With transition-state theory on RPBE with r2SCAN+rVV10's prefactor, we obtain for an adsorbed Ir monomer on clean NiSi(010) (Miller indices referred to the Pnma cell with shortest edge b) (remark: the same calculation in r2SCAN+rVV10 missed its lab check on barriers; the adatom is metastable, as it's lower once it enters or rearranges the surface; probably depends on the cell's size; the thin slab distorts; the surface is metastable, as it has a lower form) a single-path hopping rate in the second most favourable direction at 25 °C of 6.8e-37 s⁻¹, a single-path hopping rate in the second most favourable direction at 100 °C of 4.3e-27 s⁻¹, a single-path hopping rate in the second most favourable direction at 250 °C of 6.5e-16 s⁻¹ and a single-path hopping rate in the second most favourable direction at 400 °C of 1e-09 s⁻¹.
With transition-state theory on RPBE with r2SCAN+rVV10's prefactor, we obtain for a single Mo adatom on Cu(110) under 3% of biaxial tension (remark: not checked against measurements; the adatom is metastable, as it's lower once it enters or rearranges the surface) a single-path hopping rate in the second most favourable direction at 25 °C of 9.9e-09 s⁻¹, a single-path hopping rate in the second most favourable direction at 100 °C of 0.00013 s⁻¹, a single-path hopping rate in the second most favourable direction at 250 °C of 6.0 s⁻¹ and a single-path hopping rate in the second most favourable direction at 400 °C of 2400 s⁻¹.
Calculations on a single Ru adatom on the Mo(211) surface with transition-state theory on RPBE with r2SCAN+rVV10's prefactor (remark: the same calculation in r2SCAN+rVV10 missed its lab check on barriers) yield a single-path hopping rate in the second most favourable direction at 25 °C of 1.5e-15 s⁻¹, a single-path hopping rate in the second most favourable direction at 100 °C of 4.1e-10 s⁻¹, a single-path hopping rate in the second most favourable direction at 250 °C of 0.00064 s⁻¹ and a single-path hopping rate in the second most favourable direction at 400 °C of 1.8 s⁻¹.
With transition-state theory on rev-vdW-DF2, we obtain for a single Mn adatom on uncoated GaN(10-10) (remark: the same calculation in r2SCAN+rVV10 missed its lab check on barriers; the search for paths was incomplete; a saddle lies slightly off the traced path; the prefactor is assumed, and may be tenfold off) a single-path hopping rate in the second most favourable direction at 25 °C of 2.1e-11 s⁻¹, a single-path hopping rate in the second most favourable direction at 100 °C of 1.4e-06 s⁻¹, a single-path hopping rate in the second most favourable direction at 250 °C of 0.45 s⁻¹ and a single-path hopping rate in the second most favourable direction at 400 °C of 560 s⁻¹.
With transition-state theory on PBEsol with r2SCAN+rVV10's prefactor, we obtain for a single Mn adatom on uncoated AlN(10-10) (remark: the same calculation in r2SCAN+rVV10 missed its lab check on barriers; the prefactor is assumed, and may be tenfold off) a single-path hopping rate in the second most favourable direction at 25 °C of 2.3e-12 s⁻¹, a single-path hopping rate in the second most favourable direction at 100 °C of 1.6e-07 s⁻¹, a single-path hopping rate in the second most favourable direction at 250 °C of 0.051 s⁻¹ and a single-path hopping rate in the second most favourable direction at 400 °C of 57 s⁻¹.
Calculations on a single Ru adatom on the Ir(110) surface with transition-state theory on RPBE with PBEsol's prefactor (remark: the same calculation in r2SCAN+rVV10 missed its lab check on barriers; functionals disagree on its spin) yield a single-path hopping rate in the second most favourable direction at 25 °C of 6.6e-12 s⁻¹, a single-path hopping rate in the second most favourable direction at 100 °C of 3.1e-07 s⁻¹, a single-path hopping rate in the second most favourable direction at 250 °C of 0.067 s⁻¹ and a single-path hopping rate in the second most favourable direction at 400 °C of 60 s⁻¹.
With transition-state theory on RPBE with rev-vdW-DF2's prefactor, we obtain for an isolated Cu atom on pristine W₂N(001) (tetragonal, prototype β-Mo₂N) (remark: the same calculation in r2SCAN+rVV10 missed its lab check on barriers; the surface is metastable, as it has a lower form) a single-path hopping rate in the second most favourable direction at 25 °C of 0.016 s⁻¹, a single-path hopping rate in the second most favourable direction at 100 °C of 15 s⁻¹, a single-path hopping rate in the second most favourable direction at 250 °C of 37000 s⁻¹ and a single-path hopping rate in the second most favourable direction at 400 °C of 2.7e+06 s⁻¹.
With transition-state theory on RPBE with rev-vdW-DF2's prefactor, we obtain for a single Ag adatom on bare β-Mo2N(001) (remark: the same calculation in r2SCAN+rVV10 missed its lab check on barriers) a single-path hopping rate in the second most favourable direction at 25 °C of 38 s⁻¹, a single-path hopping rate in the second most favourable direction at 100 °C of 6800 s⁻¹, a single-path hopping rate in the second most favourable direction at 250 °C of 2.6e+06 s⁻¹ and a single-path hopping rate in the second most favourable direction at 400 °C of 6.8e+07 s⁻¹.